Simulation summary

Compound & Symmetry & System & Functional & Result \\
\hline
manganese rhodium tungsten oxide MnRh$_{2}$WO$_{8}$ & Cmmm & - & PET-OMat-S (machine-learned potential) & mean atomic volume 11.2 Å3/atom \\
iron nickel boride FeNi$_{2}$B & Pnma & ε$_{biax}$ = +1.5% in the (001) plane & DFT (r2SCAN) & net spin moment 0.79 μB/atom \\